Calculated properties

hexagonal Zr$_5$Ge$_3$Si [P6$_3$/mcm, no. 193] was studied in r2SCAN, where its formation energy equals -0.89 eV/atom.
triclinic Ni$_{11}$Sr$_4$O$_{25}$ [P$\bar{1}$, no. 2] was studied in r2SCAN+rVV10, where its formation energy equals -1.47 eV/atom.
tetragonal RhGdSi$_3$ [I4mm, no. 107] was studied in r2SCAN, where its formation energy equals -0.80 eV/atom.
monoclinic ReBiLaO$_5$ [C2/m, no. 12] (non-spin-polarized) was studied in r2SCAN, where its formation energy equals -2.23 eV/atom.
Cu2AlBS4 [I-42m] was studied in r2SCAN+rVV10, where its formation energy equals -0.67 eV/atom.
Within r2SCAN+rVV10, tetragonal CsPb2Cl5 [I4/mcm] is found to have a formation energy of -1.71 eV/atom.
Within r2SCAN, orthorhombic HfNaI$_5$ [Fddd, no. 70] is found to have a formation energy of -1.17 eV/atom.
orthorhombic CoFeSc [Imma, no. 74] was studied in PBE, where its formation energy equals -0.33 eV/atom.
Within r2SCAN, cubic SrLi$_2$KH$_6$ [Fm$\bar{3}$m, no. 225] is found to have a formation energy of -0.26 eV/atom.
Within r2SCAN, tetragonal ZnCuPt [I4mm, no. 107] is found to have a formation energy of -0.33 eV/atom.
Within r2SCAN+U, Ni2Pd3Au2O8 [P-1] is found to have a formation energy of -0.64 eV/atom.
Within r2SCAN+U, orthorhombic IrNiF$_7$ [Imma, no. 74] is found to have a formation energy of -1.87 eV/atom.
cubic Hg$_7$Gd [Fm$\bar{3}$m, no. 225] was studied in r2SCAN, where its formation energy equals -0.15 eV/atom.
Within r2SCAN, hexagonal Al$_3$Ti$_5$Lu [P$\bar{6}$m2, no. 187] is found to have a formation energy of -0.28 eV/atom.
Sc2Rh2Ge [I4/mmm] was studied in r2SCAN, where its formation energy equals -0.41 eV/atom.
Within PBE, orthorhombic Ga$_2$HgZrLu [Cmmm, no. 65] is found to have a formation energy of -0.47 eV/atom.